Simulation summary

When the band of the umbrella of CH3 bonded to Si (2 modes per cell) at the reacting site after the step SiMe3* → SiMe2* + Me* (earlier: SiMe3(NMe2) dissociates at its bond to NMe2) on bare Al(111) (1.1 nm² cell) is calculated with r²SCAN+rVV10 (remark: not checked against measurements; the product may have lower forms), the infrared intensity (per cell, field normal to the surface) is 1.5 km/mol.

We ran ωB97M-V/SMD//B3LYP-D4 with 12 explicit outer waters and a learned potential's vibrations on the aqueous conversion of [Hf(C2O4)(OH)(H2O)4]⁺ (capped trigonal prismatic, singlet, ligand bound by 2 carboxyl O) to [Hf(C2O4)(OH)(H2O)5]⁺ (dodecahedral, singlet, ligand bound by 2 carboxyl O) (balanced by liquid water; ligand, in any protonation state: oxalate) (remark: not checked against measurements; unsure by about 10 kJ/mol) and found that its standard Gibbs energy change at 25 °C is 19.0 kJ/mol.